First-principles data

Within HSE06 on r2SCAN geometries, an O atom (bonded to 2 In, 1 Ga and 1 Zn; 3.13 Å from the defect) at an O vacancy (charge 0; the missing O was bonded to 1 In, 1 Ga and 1 Zn; nearest metals Zn at 1.6 Å, Ga at 1.9 Å, In at 1.9 Å, Ga at 2.6 Å and Ga at 3.0 Å) in amorphous InGaZnO4 (remark: such values missed their lab check; a learned potential made the glass) is found to have an oxygen-17 quadrupolar coupling C_Q of -1.71 MHz.